- gaseous TiF⁺, triplet, cation of: titanium monofluoride: B2GP-PLYP-D3(BJ)//ωB97X-D3(BJ) (remark: the singlet is spin-contaminated, so the true gap is probably about twice this) singlet–triplet electronic energy gap (ES − ET) 0.41 eV
- polar orthorhombic (Pca21) HfO2 with 75% Zr on the cation sites, the dopants filling adjacent cation planes in turn, normal to the b axis, stress: 0, cell: Zr24Hf8O64, polarization reversal path: lowest found without constraints, formula units switched: 32: r2SCAN (remark: not checked against measurements) polarization switching barrier 48.8 meV per formula unit
- B penetration into Ru(0001), B areal density 1.7 nm⁻², from the energetically preferred site in the top 2.15 Å to that 2.15–4.3 Å below the surface: BEEF-vdW + harmonic transition-state theory on rescaled rev-vdW-DF2 geometries and vibrations (remark: not checked against measurements) decadic logarithm of the 200 °C rate coefficient in s⁻¹ -13.3, decadic logarithm of the 300 °C rate coefficient in s⁻¹ -8.8, decadic logarithm of the 400 °C rate coefficient in s⁻¹ -5.6
- Cl-passivated Si(100)-2×1 with each dimer atom bonded to one Cl, reaction Cl* + Ge2H6 → H* + GeH2(GeH3)Cl, 1.18 nm² periodic slab model: ωB97M-V//r²SCAN+rVV10 (remark: r2SCAN+rVV10 missed its lab check on barriers) activation energy from the adsorbed state 1.52 eV, apparent activation energy relative to the separated reactants 1.23 eV
- aqueous equilibrium [Bi(C2H3N3)(H2O)7]³⁺ ⇌ [Bi(C2H3N3)(OH)(H2O)4]²⁺ + 2 H2O + H⁺, ligand, in any protonation state: 1,2,4-triazole: ωB97M-V/C-PCM//B3LYP-D4 with no outer waters and a literature proton hydration energy (remark: the same calculation in ωB97M-V/SMD missed its lab check) pK_a at 25 °C -6.3
- cleavage of the Ge-H bond in GeH(GeH3)2-H (Ge cluster model) by aqueous OH⁻, 1 M etchant, +6 explicit H2O, direct reaction, no adduct formed: PBE0-D3(BJ)/SMD//B3LYP-D4 (remark: this method missed its lab check; ωB97M-V's barriers for Ge and SiGe are far above those from measured etch rates) Gibbs free energy barrier at 25 °C (largest rise from the reactants or any preceding minimum) 120.9 kJ/mol, log10 of the per-bond transition state theory rate in s⁻¹ at 25 °C in 1 M etchant -8.4
- gas-phase reaction W(CO)5(py) → W(CO)4(py) + CO, py: pyridine: CCSD(T)//PBE0-D3(BJ) bond strength as the dissociation enthalpy at T = 298 K 165.3 kJ/mol
- a free-standing (11-20) film of 10 cation layers cut from wurtzite (P63mc) ZnO, with 1 × (O replaced by 2 F) on each face per 29 Å² cell: r²SCAN+rVV10 (remark: the same calculation in HSE06 missed its lab check; the k-mesh can miss a band edge) depth of the bulk valence band maximum below the average of the two surface vacuum levels 6.55 eV